DFT results

Crystal & Case & Theory & Minimum Ru(molecule)–H(inhibitor) distance [Å] & Height of the precursor's Ru relative to the undisturbed layer's topmost non-H atom [Å] & Bader net charge of the adsorbate [e] \\
\hline
TiN(100) (clean surface) & bis(ethylcyclopentadienyl)ruthenium adsorbed on a full inhibitor layer of pyridine (bound by pyridine → C5H4N* + ½ H2; 4.5 per nm²), simulation cell cross-section 1.78 nm² & r²SCAN+rVV10 & 2.99 & 3.1 & 0.02 \\